{"compound": "gallium(III) arsenide (GaAs)", "space_group": "F-43m", "system": "Sn on As's site at the intrinsic stacking fault on (111), charge state -1, relative to its bulk site on the lower-energy side of the polar fault", "method": "HSE06 on r²SCAN geometries (VASP)", "remark": "not checked against measurements; uncertain by about 0.005 eV from the potential step across the fault", "E_site (hexagonal stacking, 0.4 Å from the fault midplane toward the anion face) [eV]": -0.015, "segregation energy in a hexagonally stacked layer 2.9 Å from the fault centre towards the cation face [eV]": -0.011}